Simulation summary

The reaction Mo(cht)(CO)3 → Mo(cht)(CO)2* + CO (Mo(cht)(CO)3 = tricarbonyl(cycloheptatriene)molybdenum) on amorphous HfO2 film surface with an areal OH density of 6.7/nm² (1.19 nm² slab cell, gas phase at 10 Pa) was studied in transition-state theory on ωB97M-V//r2SCAN+rVV10 (remark: not checked against measurements; one patch of a glass that a learned potential made), where its Arrhenius activation energy of desorption of the gaseous product (250 °C) equals 0.16 eV and its log10 of the rate constant of desorption of the gaseous product in s⁻¹ (250 °C) equals 12.3.

Within transition-state theory on rev-vdW-DF2//r2SCAN+rVV10, tricarbonyl(trimethylenemethane)ruthenium adsorbed on a full inhibitor layer of benzoic acid (bound by PhCOOH → C7H5O2* + ½ H2; 5.6 per nm²) on bare TiN(100) surface (1.78 nm² slab cell, gas phase at 10 Pa) (remark: not checked against measurements; with estimated vibrations) is found to have a log10 of the equilibrium fractional coverage by the intact molecule, ignoring reactions (250 °C) of -11.3.

Within optB88-vdW//r2SCAN+rVV10, the reaction O-H* + Ru(EtCp)2 → O-Ru(EtCp)* + EtCpH (Ru(EtCp)2 = bis(ethylcyclopentadienyl)ruthenium) at a full inhibitor layer of (dimethylamino)dimethyl(octyl)silane (bound by SiMe2(nOct)(NMe2) + H* → SiC10H23* + C2H7N; 2.8 per nm²) on amorphous SiO2 film surface with an areal OH density of 4.1/nm² (cell footprint 1.45 nm²) (remark: not checked against measurements; from a constrained structure, not a true saddle; one patch of a glass that a learned potential made; the slab has a lower form) is found to have a transition-state energy (relative to the separated reactants) of 6.41 eV and an activation barrier (from the adsorbed state) of 7.85 eV.

Within transition-state theory on r2SCAN+rVV10, the reaction O-H* + HfCl4 → O-HfCl3* + HCl at a full inhibitor layer of bis(dimethylamino)dimethylsilane (bound by SiMe2(NMe2)2 + H* → SiC4H12N* + C2H7N; 2.0 per nm²), less one molecule per cell, on amorphous MoO3 with 4.1 OH per nm² (a model of molybdenum's native oxide) (1.46 nm² cell, gas at 10 Pa) (remark: not checked against measurements; one patch of a glass that a learned potential made; with estimated vibrations) is found to have a Arrhenius activation energy of desorption of the gaseous product (250 °C) of 0.32 eV, a log10 of the prefactor of desorption of the gaseous product in s⁻¹ (250 °C) of 15.6 and a log10 of the rate constant of desorption of the gaseous product in s⁻¹ (250 °C) of 12.4.

Within rev-vdW-DF2//r2SCAN+rVV10, the reaction [C4H9S]* + HfCl4 → Cl* + [C4H9S]HfCl3* at a full inhibitor layer of butanethiol (bound by BuSH → C4H9S* + ½ H2; 5.3 per nm²), less one molecule per cell, on W(110) + (2×1)-O(3-fold hollow) at θ = 1/2 (cell footprint 1.70 nm²) (remark: not checked against measurements; the reference layer relaxed to a lower form; the top may be a constrained point on the way into the layer) is found to have a transition-state energy (relative to the separated reactants) of 0.88 eV.

The reaction Ru(dmpd)* + H2 → RuH* + Hdmpd on amorphous Si3N4 with 4.3 NH2 and 4.3 NH per nm², carrying the product of N-H* + Ru(dmpd)2 → N-Ru(dmpd)* + Hdmpd (1.16 nm² slab cell, gas phase at 10 Pa) was studied in transition-state theory on HSE06-D3(BJ)//r2SCAN+rVV10 (remark: not checked against measurements; its edge-sharing tetrahedra may be unusually reactive; one patch of a glass that a learned potential made; the precursor's own reaction is doubtful; the slab has a lower form), where its Arrhenius activation energy of desorption of the gaseous product (250 °C) equals 1.84 eV and its log10 of the rate constant of desorption of the gaseous product in s⁻¹ (250 °C) equals 2.3.

The reaction Hf(NMe2)4 → C8H23HfN4* + H* (by C-H scission; Hf(NMe2)4 = tetrakis(dimethylamido)hafnium) at a full inhibitor layer of aniline (bound by aniline → C6H6N* + ½ H2; 3.7 per nm²) on bare Cu(110) (1.08 nm² cell, gas at 10 Pa) was studied in transition-state theory on r2SCAN+rVV10 (remark: not checked against measurements; with estimated vibrations), where its Arrhenius activation energy of the reaction from the adsorbed state (250 °C) equals 1.17 eV, its log10 of the prefactor of the reaction from the adsorbed state in s⁻¹ (250 °C) equals 9.9, its log10 of the rate constant of the reaction from the adsorbed state in s⁻¹ (250 °C) equals -1.4, its log10 of the reverse rate constant in s⁻¹ (250 °C) equals 9.2 and its log10 of the reaction probability per collision (250 °C) equals -14.0.

Within transition-state theory on optB88-vdW//r2SCAN+rVV10, the reaction [C6H17N2Si]* + Ru(PhEt)(Et-chd) → [C6H17N2Si]Ru(PhEt)* + Et-chd (Ru(PhEt)(Et-chd) = (1-ethyl-1,4-cyclohexadiene)(ethylbenzene)ruthenium) at a full inhibitor layer of bis(dimethylamino)dimethylsilane (bound by SiMe2(NMe2)2 → SiC6H17N2* + ½ H2; 1.9 per nm²) on pristine Ru(0001) (1.57 nm² slab cell, gas phase at 10 Pa) (remark: not checked against measurements; the separated products may be too high; with estimated vibrations) is found to have a log10 of the rate constant of desorption of the gaseous product in s⁻¹ (250 °C) of 7.4.

Within optB88-vdW//r2SCAN+rVV10, the reaction O-H* + MoCl5 → O-MoCl4* + HCl at a full inhibitor layer of trimethoxy(propyl)silane (bound by Si(nPr)(OMe)3 + H* → SiC5H13O2* + CH4O; 2.0 per nm²), less one molecule per cell, on amorphous WO3 surface bearing 4.1 OH groups per square nanometer, a model of the native oxide on W metal (cell footprint 1.46 nm²) (remark: not checked against measurements; one patch of a glass that a learned potential made) is found to have a reaction energy (from the separated reactants to the separated products) of -0.36 eV.

Within transition-state theory on rev-vdW-DF2//r2SCAN+rVV10, the reaction MoCl5 → MoCl4* + Cl* at a full inhibitor layer of benzoic acid (bound by PhCOOH → C7H5O2* + ½ H2; 2.0 per nm²) on pristine Mo(110) (1.54 nm² slab cell, gas phase at 10 Pa) (remark: not checked against measurements; the product can fall back, so it assumes a further step that takes 1 s; with estimated vibrations) is found to have a log10 of the net rate per site in s⁻¹, ignoring competing reactions (250 °C) of -5.0, a log10 of the net rate per site in s⁻¹, ignoring competing reactions (400 °C) of -4.4 and a log10 of the net rate per site in s⁻¹, ignoring competing reactions (550 °C) of -6.1.

Within transition-state theory on r2SCAN+rVV10, H2 adsorbed on amorphous Al2O3 with 7.2 OH per nm², carrying the product of O-H* + Ru(acac)2(CO)2 → O-Ru(acac)(CO)2* + Hacac (cell footprint 2.22 nm²) (remark: not checked against measurements; one patch of a glass that a learned potential made; the slab has a lower form) is found to have a Arrhenius activation energy of molecular desorption (250 °C) of 0.66 eV, a log10 of the prefactor of molecular desorption in s⁻¹ (250 °C) of 15.4, a log10 of the rate constant of molecular desorption in s⁻¹ (150 °C) of 7.5, a log10 of the rate constant of molecular desorption in s⁻¹ (250 °C) of 9.0, a log10 of the rate constant of molecular desorption in s⁻¹ (350 °C) of 10.1 and a log10 of the rate constant of molecular desorption in s⁻¹ (450 °C) of 10.8.

The reaction O-H* + MoF6 → O-MoF5* + HF (with that O pulled off the surface in the product's settled form) on hydroxylated h-La2O3(0001) with 10.0 OH nm⁻² (cell footprint 1.20 nm²) was studied in rev-vdW-DF2//r2SCAN+rVV10 (remark: r2SCAN+rVV10 missed its lab check on barriers; a higher saddle may lie on the way; an unconfirmed saddle; the slab has a lower form; the surface has many forms, and lower ones may exist), where its transition-state energy (relative to the separated reactants) equals -1.41 eV.

Within r2SCAN+rVV10, the reaction RuEt(CO)2* + H2 → RuH(CO)2* + C2H6 on hydroxylated monoclinic ZrO2(-111), with 4.5 bridging OH per nm², carrying the product of O-H* + RuCpEt(CO)2 → O-RuEt(CO)2* + CpH (cell footprint 1.33 nm²) (remark: the reference surface relaxed to a lower form) is found to have a H-C distance at the transition state (a bond that the reaction forms) of 1.73 Å, a Ru-H distance at the transition state (a bond that the reaction forms) of 1.67 Å, a H-H distance at the transition state (a bond that the reaction breaks) of 0.98 Å, a Ru-C distance at the transition state (a bond that the reaction breaks) of 2.23 Å, a lower bound on the transition state's imaginary frequency of 590 cm-1 and a zero-point correction to the transition-state energy (relative to the separated reactants) of 0.14 eV.

The reaction [C4H9S]* + Hf(NMe2)4 → NMe2* + [C4H9S]Hf(NMe2)3 (Hf(NMe2)4 = tetrakis(dimethylamido)hafnium) at a full inhibitor layer of butanethiol (bound by BuSH + OH* → C4H9S* + H2O; 3.8 per nm²), less one molecule per cell, on amorphous RuO2 film on Ru(0001) bearing 3.8 OH/nm² (model of the native oxide on Ru) (1.57 nm² slab cell, gas phase at 10 Pa) was studied in transition-state theory on rev-vdW-DF2//r2SCAN+rVV10 (remark: not checked against measurements; from a constrained structure, not a true saddle; its electronic state is in doubt; one patch of a glass that a learned potential made; the reference layer relaxed to a lower form; the separated products may be too high; the true top may be higher; with estimated vibrations), where its log10 of the net rate per site in s⁻¹, ignoring competing reactions (150 °C) equals -8.2, its log10 of the net rate per site in s⁻¹, ignoring competing reactions (250 °C) equals -6.0 and its log10 of the net rate per site in s⁻¹, ignoring competing reactions (350 °C) equals -4.6.